Calculated properties

compound & symmetry & functional & result \\
\hline
YTi2O5 & Pmn21 & r2SCAN+DMFT at 600 K with no U on the anions & threshold energy hν for an absorption coefficient of 5 per μm (insulator, DMFT) 5.2 eV; solar-weighted absorptance of the 200-nm-thick insulator film from dynamical mean-field theory 32 %; DMFT absorption coefficient at 633 nm 3.7 per μm; DMFT-calculated reflectivity R at λ = 633 nm 12 %; paramagnetic-phase gap from DMFT optics 1.2 eV \\
lithium gallium oxide (LiGaO$_2$) & Pnma, No. 62 & r2SCAN+U & formation energy -2.24 eV per atom \\